amorphous In-Ga-Zn-O (In:Ga:Zn = 4:1:1), O atom (bonded to 2 In and 1 Ga; 3.80 Å from the defect) at interstitial H (charge +1; as a hydroxyl; nearest metals Ga at 2.4 Å, In at 2.7 Å, In at 2.7 Å, Ga at 2.9 Å and Ga at 3.1 Å); HSE06 on r²SCAN geometries (remark: such values missed their lab check; a learned potential made the glass); quadrupole coupling C_Q of ¹⁷O 5.34 MHz
amorphous In-Ga-Zn-O (In:Ga:Zn = 1:3:6), O atom (bonded to 1 Ga and 3 Zn; 3.01 Å from the defect) at interstitial H (charge -1; as H on metal; nearest metals Zn at 1.6 Å, Zn at 1.7 Å, Zn at 2.7 Å, Zn at 3.0 Å and Zn at 3.0 Å); r2SCAN meta-GGA (remark: such values missed their lab check; a learned potential made the glass; usually not the lowest form at this charge); quadrupole coupling C_Q of ¹⁷O -2.75 MHz; field-gradient asymmetry η 0.30
amorphous In-Ga-Zn-O (In:Ga:Zn = 1:3:2), O atom (bonded to 1 In, 2 Ga and 1 Zn; to 1 In, 1 Ga and 1 Zn without the defect; 2.45 Å from the defect) at interstitial H (charge -1; as H on metal; nearest metals Zn at 1.8 Å, In at 1.9 Å, Ga at 2.7 Å, In at 3.2 Å and Ga at 3.2 Å); r2SCAN meta-GGA (remark: such values missed their lab check; a learned potential made the glass; usually not the lowest form at this charge); quadrupole coupling C_Q of ¹⁷O -1.52 MHz; field-gradient asymmetry η 0.58
amorphous In-Ga-Zn-O (In:Ga:Zn = 5:1:3), O atom (bonded to 2 In and 2 Zn at 2.03 to 2.37 Å), defect-free, quenched sample 1; r²SCAN with semicore states (remark: such values missed their lab check; a learned potential made the glass; the sign means little, as η is near 1); quadrupole coupling C_Q of ¹⁷O -2.81 MHz
amorphous In-Ga-Zn-O (In:Ga:Zn = 10:1:1), O atom (bonded to 4 In; 3.87 Å from the defect) at an O vacancy holding two H (charge +2; as one H on metal and a hydroxyl; the missing O was bonded to 3 In and 1 Zn; nearest metals In at 1.9 Å, In at 2.3 Å, Zn at 2.6 Å, In at 2.8 Å and In at 3.4 Å); r2SCAN meta-GGA (remark: such values missed their lab check; a learned potential made the glass); quadrupole coupling C_Q of ¹⁷O 2.01 MHz; field-gradient asymmetry η 0.33
Ga2O3 (amorphous), O atom (bonded to 3 Ga; 3.28 Å from the defect) at interstitial H (charge +1; as a hydroxyl; nearest metals Ga at 2.5 Å, Ga at 2.7 Å, Ga at 2.8 Å, Ga at 2.8 Å and Ga at 2.8 Å); HSE06 on r²SCAN geometries (remark: such values missed their lab check; a learned potential made the glass); quadrupole coupling C_Q of ¹⁷O 5.63 MHz
amorphous In-Ga-Zn oxide (In:Ga:Zn = 5:1:6), O atom (bonded to 1 In, 1 Ga and 2 Zn at 1.82 to 2.32 Å), defect-free, quenched sample 1; LAK on r²SCAN geometries (remark: such values missed their lab check; a learned potential made the glass); quadrupole coupling C_Q of ¹⁷O -2.12 MHz
amorphous InGaZnO4 (cooled at 270 K/ps), O atom (bonded to 2 In and 1 Ga; 3.05 Å from the defect) at interstitial H (charge +1; as a hydroxyl; nearest metals In at 2.6 Å, In at 2.7 Å, In at 2.8 Å, Ga at 2.8 Å and Zn at 2.9 Å); HSE06 on r²SCAN geometries (remark: such values missed their lab check; a learned potential made the glass; includes a lasting rearrangement of the glass); quadrupole coupling C_Q of ¹⁷O 5.52 MHz
amorphous Ga-Zn oxide (Ga:Zn = 2:1), O atom (bonded to 2 Ga and 2 Zn at 1.88 to 2.23 Å), defect-free, quenched sample 1; LAK on r²SCAN geometries (remark: such values missed their lab check; a learned potential made the glass); quadrupole coupling C_Q of ¹⁷O -2.80 MHz
amorphous indium-gallium oxide (3:1 In:Ga), O atom (bonded to 4 In; 2.58 Å from the defect) at interstitial H (charge -1; as a hydroxyl; nearest metals In at 2.5 Å, In at 2.7 Å, In at 2.7 Å, In at 2.7 Å and In at 2.8 Å); HSE06 on r²SCAN geometries (remark: such values missed their lab check; a learned potential made the glass; it may ionize in a larger cell; metals trap two of the electrons, and in HSE06 such forms are almost never as stable as charge +1); quadrupole coupling C_Q of ¹⁷O 3.34 MHz
amorphous In-Ga-Zn oxide (In:Ga:Zn = 2:3:1), O atom (bonded to 2 Ga and 1 Zn; 2.98 Å from the defect) at interstitial H (charge -1; as H on metal; nearest metals Zn at 1.6 Å, Ga at 2.6 Å, Ga at 2.7 Å, Ga at 3.1 Å and Ga at 3.1 Å); r2SCAN meta-GGA (remark: such values missed their lab check; a learned potential made the glass; usually not the lowest form at this charge); quadrupole coupling C_Q of ¹⁷O -3.93 MHz; field-gradient asymmetry η 0.77
amorphous In-Ga-Zn-O (In:Ga:Zn = 2:1:1), O atom (bonded to 2 In and 1 Zn; 3.81 Å from the defect) at interstitial H (charge -1; as a hydroxyl; nearest metals Ga at 2.4 Å, Zn at 2.6 Å, Ga at 2.6 Å, Ga at 2.6 Å and In at 2.9 Å); r2SCAN meta-GGA (remark: such values missed their lab check; a learned potential made the glass; the structure isn't a minimum in HSE06; metals trap two of the electrons, and in HSE06 such forms are almost never as stable as charge +1; includes a lasting rearrangement of the glass); quadrupole coupling C_Q of ¹⁷O 5.18 MHz; field-gradient asymmetry η 0.62